| Crystal | Case | Method | Remark | N 1s binding energy (referenced to the vacuum level of the adsorbate-free surface, calibrated to one measured line) [eV] | Binding energy offset of the nitrogen 1s photoemission peak from the substrate's own peak [eV] | Initial-state contribution to the N 1s core-level shift relative to the substrate peak [eV] | ΔBE_final(N 1s) vs. substrate peak [eV] |
|---|---|---|---|---|---|---|---|
| amorphous Si<sub>3</sub>N<sub>4</sub> bearing 4.3 NH<sub>2</sub> groups and 4.3 NH groups per square nanometer | surface N atom (bonded to H and 2 Si; 3.5 Å below the adsorbate-free surface's top heavy atom) beside reacted MoF6 (split into F5Mo (on N) and F (on Si)), surface coverage 0.86 nm⁻² | r²SCAN ΔSCF on r²SCAN+rVV10 geometries | its lab check passed, but had no case like this; one small patch, and a learned potential made the glass; the surface is metastable, as it has a lower form; other products may be lower | 401.89 | 0.87 | 0.69 | 0.18 |